Calculated properties

According to PBEsol, PtPdSi2 (space group P21/m) has a density of electronic states g(E) within roughly 0.2 eV on either side of the Fermi level of 0.238 states/eV per atom.
According to r²SCAN+rVV10, CdGeTe (space group P3m1) has a density of electronic states g(E) within roughly 0.2 eV on either side of the Fermi level of 0.352 states/eV per atom and an average Fermi velocity of 7.382 10⁵ m/s.
At the HISS level, C16H11ClO (space group P1, #1) (+2.25% uniaxial strain along [010]) shows a computed band gap of 3.42 eV.
At the r2SCAN level, GdGePt3 (space group P4mm, #99) shows a density of electronic states g(E) within roughly 0.2 eV on either side of the Fermi level of 0.403 states/eV per atom, a DOS spin polarization near E_F of -1.47 %, a Voigt–Reuss–Hill shear modulus of 54.72 GPa, a modulus of elasticity (Hill average) of 144.2 GPa, a C11 of 212.8 GPa and a C12 of 99.47 GPa.
At the r2SCAN level, MgOSc2 (space group R-3m, #166) shows a lattice constant a of 3.229 Å, a lattice constant c of 22.92 Å, a crystal density of 3.135 g cm⁻³ and an average nearest-neighbor distance ⟨d_NN⟩ of 2.468 Å.
At the LDA level, C28H14O6 (space group P21/c, #14) (at 2 GPa) shows a computed minimum direct band gap of 0.405 eV.
According to HSE06, Al5As4InP2 (space group P3m1, #156) has a computed band gap of 2.23 eV.
According to PBE0, Ruddlesden-Popper Ba4S10Zr3 (space group I4/mmm, #139) (+1.5% uniaxial strain along [110]) has a computed minimum direct band gap of 2.195 eV, a strain energy per atom of 1.578 meV per atom and a σ_uniaxial (tensile > 0) of 1.283 GPa.